Formula	Case	Theory	Remark	log10 of the surface reaction rate constant relative to the adsorbed state, k in s⁻¹, T = 250 °C
a-SiO2 with an OH site density of 4.1 sites/nm²	reaction O-[C3H9Si]* + Ir(acac)3 → O-Ir(acac)2* + [C3H9Si]acac (Ir(acac)3 = tris(acetylacetonato)iridium) at a full inhibitor layer of (dimethylamino)trimethylsilane (bound by SiMe3(NMe2) + H* → SiC3H9* + C2H7N; 2.8 per nm²), 1.45 nm² cell, gas at 10 Pa	transition-state theory on ωB97M-V//r2SCAN+rVV10	not checked against measurements; crowded by its periodic images; from a constrained structure, not a true saddle; one patch of a glass that a learned potential made; the slab has a lower form; with estimated vibrations	-34.7